First-principles data

When ScTi2W in P4/mmm (non-spin-polarized) is calculated with r²SCAN, the calculated Eg is 0.00 eV. We ran HSEsol on Ga2SbP in P-4m2 and found that its calculated Eg is 0.83 eV. We ran DD-RSH-CAM with spin-orbit coupling on La3GaO6 in Cmc2_1 and found that its calculated Eg is 6.75 eV. When Ca2Pd3Bi4 in I4/mmm is calculated with PBEsol, the calculated Eg is 0.00 eV. When BiScSe in Pnma is calculated with r²SCAN (remark: without spin-orbit coupling), the calculated Eg is 0.00 eV. We ran HSE06 on Li2CrO4 in Pmn2_1 and found that its calculated Eg is 4.51 eV. We ran GW (G0W0@r²SCAN) on Tl4As2S5 in Cm (start: r²SCAN) and found that its calculated Eg is 1.82 eV. We ran HSE06 on PbCl2-type ThS2 in Pnma and found that its calculated Eg is 1.68 eV.